DFT results

We ran HISS on a (111)-oriented film of RhIr3 (about 9 Å thick, with iron in place of the outermost rhodium) (remark: doubtful) and found that its mean density of states in a window of roughly ±0.2 eV centred on EF is 0.583 states/eV per atom.